Simulation summary

ωB97M-V/C-PCM//B3LYP-D4 gives the aqueous cleavage of the Si-H bond of SiH(CH3)2-H (a cluster model of hydrogen-rich SiC or SiCO) by water (extra explicit H2O: 3, medium: pure water, mechanism: direct with no adduct) (remark: this method missed its lab check) a largest free energy barrier at 25 °C measured from the reactants or any preceding minimum of 157.6 kJ mol⁻¹ and a log₁₀(k_TST/s⁻¹) per bond (pure H₂O, 25 °C) of -14.8.
PBEsol on rescaled r²SCAN geometries predicts that cleavage through a sheet of interstitial O in the (111) plane of Rh [Fm-3m] (4.0 O per nm² or 1 per 4 primitive cells of the plane, neutral cell, cut between atomic planes 2.19 Å apart) (remark: not checked against measurements; may be of another magnetic state) has a change in relaxed work of separation per O atom (bulk-to-surface segregation energy, negative if embrittling) of -3.51 eV, a relative change in relaxed work of separation with respect to the pure crystal of -46.3 % and an energy per unit cross-sectional area to cleave into two relaxed surfaces of 2.63 J m⁻².
r²SCAN+rVV10 on r²SCAN geometries predicts that the recoil ejection of Cl from the surface of Si0.5Ge0.5(100)-(2×1) with one H per dimer atom and 1.6 Cl per nm² substituted for H (1.22 nm² slab at 0 K, outermost Cl launched along the outward normal, 1 bond to substrate Si) (remark: not checked against measurements) has an unrelaxed binding energy of Cl (cost of removal as a neutral atom, all atoms fixed) of 4.25 eV.
r²SCAN predicts that TiSi2 [P6222] (C40 structure, in tension along [0001], other stresses relaxed) (remark: past the first instability in r2SCAN) has a shortest interatomic distance d(Si–Si) at the highest stress for pairs that were neighbours before straining of 2.61 Å, a largest separation of initially neighboring silicon atoms at the highest stress reached of 2.93 Å, a shortest Ti–Si bond length at peak stress among bonds present in the unstrained crystal of 2.66 Å and a max. Ti-Si interatomic distance at max. stress (zero-strain neighbor list) of 2.95 Å.
r²SCAN+rVV10 on rescaled PBEsol geometries predicts that a hexagonal cobalt metal(3-1-20) slab [No. 194] (non-reconstructed, misoriented from (10-10), terraces capped by a narrowly spaced plane pair, second most energetically favorable edge termination at the PBEsol level, its lowest-coordination site being Co with 5 nearest neighbors) (remark: not checked against measurements; a single point with large forces left, so relaxing it would change the energy) has a surface energy per unit area of 3.15 J m⁻². As measured, Co (phase not stated) has a mean surface energy of 1.95 J/m² (at melting point).
r²SCAN on r²SCAN+rVV10 geometries gives a free-standing 6-cation-layer film of hexagonal P-3m1 La2O3 with (0001) faces (1 substitutional Sc on La sites per 53 Å² cell, cation layer 2, no adsorbates, 2×2 in-plane supercell, hkl relative to a 3.9 Å × 3.9 Å × 6.1 Å cell) (remark: the same calculation in r2SCAN+rVV10 missed its lab check) a segregation energy relative to the film centre, negative if favourable of -0.107 eV per Sc.
r²SCAN with semicore states predicts that the 24 In atoms in a-InGaO (In:Ga = 1:2) (sample 5, generated by quenching, no defect introduced) (remark: such values missed their lab check, which had only other elements; a learned potential made the glass) has an average magnitude of the ¹¹⁵In quadrupole coupling constant C_Q over all In atoms of 241 MHz, a ⟨abs(C_Q)⟩ of ¹¹⁵In over the 15 sites with 5 In–O bonds each of 238 MHz and a ⟨abs(C_Q)⟩ of ¹¹⁵In over the 9 sites with 6 In–O bonds each of 244 MHz.
HSE06 predicts that a Ni_Hf center in tetragonal hafnium(IV) silicate [No. 141] (charge -1, spin 3/2, about Cs symmetry, nucleus: O with 1 Si at 1.63 Å, 1 Ni at 2.10 Å and 1 Hf at 2.21 Å, 2.1 Å from the atom with the most spin, mean of 2 alike) has a ¹⁷O HFC principal value Aii (lowest in magnitude) of -22.5 MHz, a ¹⁷O A-tensor eigenvalue of intermediate magnitude of -22.7 MHz, a largest-magnitude principal value of the ¹⁷O hyperfine tensor of -38.7 MHz and an A_iso^core(¹⁷O) of 3.68 MHz.